DFT results

We ran r2SCAN on Sc6Pb5 [Ibam] (r2SCAN structure, axes c < a < b) and found that its mean Fermi velocity is 2.26 ×10⁵ m/s.
When CHCHCH* → C2H2* + CH* on Al/Co-terminated CoAl(110) is calculated with optB88-vdW//rev-vdW-DF2 (remark: not checked against measurements), the reaction energy (each species adsorbed separately) is -0.74 eV.